DFT results

## CsClO4 (P4/nbm)
DFT (r2SCAN) results
net magnetic moment: 0.00 μB/atom

## CaTaWC (Amm2)
DFT (r2SCAN) results
formation energy: -0.20 eV/atom